Crystal, Method, Remark, Migration barrier (along [001]) [eV], Migration barrier (along [1-40]) [eV], Migration barrier in the easiest direction minus the bulk's [eV], "Migration barrier in the easiest direction minus the bulk's, plus the segregation energy [eV]"
diffusion of the Ti vacancy along the Σ17 (410)[001] symmetric tilt grain boundary in rock-salt TiN, r²SCAN, not checked against measurements, 2.99, 3.69, -0.88, -1.48